Calculated properties

Compound & Symmetry & Theory & Formation energy from the elements [eV/atom] \\
\hline
SnGe$_{3}$Te$_{4}$ & C2/m & PET-OMAD-S (machine-learned potential) & -0.14 \\
Sb$_{4}$S$_{3}$Te$_{3}$ & C2/m & SevenNet-0+D3(BJ) (machine-learned potential) & -0.19 \\